DFT results

H-terminated Ge(111) (one H per surface Ge atom), etch step (*Ge)GeHF2 + HF(g) → *GeH + GeHF3(g) (HF breaking the last Ge-Ge back bond), lateral cell size: 1.25 nm² | HSE06-D3(BJ)//r²SCAN+rVV10 with a ωB97M-V cluster correction (remark: not checked against measurements) | reactant adsorption energy (negative if bound): -0.33 eV | overall reaction energy (isolated reactants to isolated products): 0.10 eV | final-state energy relative to the separated reactants (products still adsorbed): -0.13 eV | E_des of the gaseous product: 0.23 eV
amorphous-phase SiO2, θ(F) = 4.1 nm⁻², etch step (*O)2SiF2 + CF3(g) → (*O)SiF2(CF3) + *O• (CF3• breaking the Si-O back bond, from the Si side; once the site has reacted with 1 HF), bonded neighbors of one Si in the initial state: F (1.56 Å), F (1.57 Å), O (1.60 Å), O (1.60 Å), lateral cell area 1.45 nm² | HSE06-D3(BJ)//r²SCAN+rVV10 (remark: not checked against measurements; one patch of a glass that a learned potential made; one site of one small amorphous model; the surface is metastable, as it has a lower form) | adsorption energy before reaction (negative if bound): -0.17 eV | E(product) − E(separated reactants): 2.33 eV